[LAK on r2SCAN geometries] a-InGaZnO4 cooled at a rate of 270 × 10¹² K/s, O atom (bonded to 2 In and 1 Ga; 2.94 Å from the defect) at an O vacancy (charge 0; the missing O was bonded to 1 In and 2 Ga; nearest metals Ga at 1.7 Å, In at 2.0 Å, Ga at 2.1 Å, Ga at 3.0 Å and Zn at 3.3 Å) (remark: such values missed their lab check; a learned potential made the glass): nuclear quadrupole coupling constant C_Q of ¹⁷O = 3.72 MHz